Simulation summary

PBEsol gives the Σ3(11-1)/(-1-15)[1-10] asymmetric tilt GB in diamond cubic C (remark: from thin grains and few k-points, so it can be tenths of an eV off; the two grains' band edges are offset, which narrows the gap; a lower structure may exist; the boundary was relaxed in a higher electronic state) a computed band gap of 0.82 eV.
r2SCAN gives (111) cleavage with Zn replacing Si atoms at the fracture plane in Si (Fd-3m, no. 227) (Zn areal density 1.95 nm⁻², i.e. 1 per 4 in-plane primitive cells, uncharged cell, interlayer spacing 2.36 Å at the cut) (remark: on a k-mesh that may miss the band edges) a computed band gap (at a rigid opening of 0.25 Å) of 0.00 eV, a computed band gap (at a rigid opening of 0.45 Å) of 0.00 eV, a computed band gap (at a rigid opening of 0.59 Å) of 0.00 eV, a computed band gap (at a rigid opening of 0.65 Å) of 0.00 eV, a computed band gap (at a rigid opening of 0.9 Å) of 0.00 eV and a computed band gap (at a rigid opening of 1.4 Å) of 0.00 eV.
r2SCAN gives cleavage through a sheet of interstitial H in the (10-10) plane of AlN (P63mc) (wurtzite structure, 12.95 H per nm² or 2 per primitive cell of the plane, neutral cell, cut between atomic planes 1.79 Å apart, with Al and N outermost on both sides, with H in the crystal before cleaving) (remark: the guests' form in the crystal is probably only metastable; on a k-mesh that may miss the band edges) a computed band gap (with any defect levels) of 5.14 eV.
r2SCAN predicts that (-111) cleavage of Ga2 O3 (C2/m, no. 12) (β-Ga₂O₃ prototype, setting b < c < a, β = 104°, O/O terminations, atomic plane spacing of 0.30 Å at the cut) (remark: on a k-mesh that may miss the band edges) has a computed band gap (rigidly separated, far apart) of 1.18 eV.
HSE06 predicts that the Σ15 (5-12)[11-2] symmetric tilt grain boundary in diamond-cubic Ge (remark: from thin grains and few k-points, so it can be tenths of an eV off; may depend on the cell's size) has a computed band gap of 0.93 eV, a highest occupied level relative to the bulk valence band maximum of -0.15 eV and a lowest empty level relative to the bulk conduction band minimum of 0.07 eV.
HSE06 on r2SCAN geometries gives Hf1 O2 (P2_1/c, no. 14) (shear along [100] on (011) with the remaining stresses relaxed, baddeleyite cell with a < b < c and β = 100°) (remark: on a coarse k-mesh that may miss the band edges) a band gap (at r2SCAN's highest stress) of 5.72 eV.
r2SCAN gives cleavage on the (10-10) plane of GaN (P63mc) (wurtzite structure, cut between atomic planes 1.84 Å apart, with Ga and N outermost on both sides) (remark: on a k-mesh that may miss the band edges) a computed band gap (at a rigid opening of 1.4 Å) of 1.26 eV, a computed band gap (at a rigid opening of 1.9 Å) of 1.03 eV, a computed band gap (at a rigid opening of 2.6 Å) of 0.91 eV and a computed band gap (at a rigid opening of 3.6 Å) of 0.89 eV.